First-principles data

1. Cd3 Fe4 Ga4 Mn1 S16 (space group P1, triclinic): HSE06 theoretical Eg^dir 2.45 eV, ρ_calc 3.63 g/cm^3, E_hull (compound itself excluded from the hull) 33 meV atom⁻¹
2. AlNbN2 (space group P63/mmc): HSE06 theoretical Eg^dir 1.99 eV
3. PtGa2SiS6 (space group P21/c): r²SCAN+rVV10 theoretical Eg^dir 2.72 eV
4. GeW2S6 (space group P21/c): r²SCAN+rVV10 theoretical Eg^dir 1.44 eV
5. At4 Cs1 Rb2 Tl1 (space group R-3m, rhombohedral): HSE06 theoretical Eg^dir 3.74 eV
6. Fe3O3(OH)3·H2O (space group P1, triclinic): r²SCAN+U+rVV10 theoretical Eg^dir 2.12 eV
7. β-BiFeO3 (space group Pnma, orthorhombic): HSE06 theoretical Eg^dir 2.97 eV, ρ_calc 8.73 g/cm^3; vs expt.: BiFeO3 (phase not stated): density 8.38 g/cm³ (ceramic, X-ray density, nominal composition, minor impurity phases present, X-ray diffraction)
8. Ba8 Mn3 O24 Os4 W1 (space group R-3m, rhombohedral): r²SCAN+U theoretical Eg^dir 1.19 eV